{"compound": "CaRhAs2", "space_group": "Pnma", "method": "r2SCAN", "V/N [Å3/atom]": 20}
{"compound": "spinel Mg2GeO4", "method": "r2SCAN+U", "theoretical bandgap [eV]": 4.1, "experimental value": "Mg2GeO4 (spinel, Fd-3m): optical gap 5.1 eV (film, spectroscopic ellipsometry)"}
{"compound": "Sc6Ru7Al16", "space_group": "Fm-3m", "method": "PBEsol", "ρ_calc [g/cm3]": 5.06, "energy above the lowest-energy combination of other phases [meV per atom]": 9, "DOS at the Fermi level [per eV per atom]": 0.61}
{"compound": "NdSbO4(1 0 0) surface", "space_group": "P2_1/c", "method": "r2SCAN", "remark": "4f levels left out", "ionization energy [eV]": 5.7}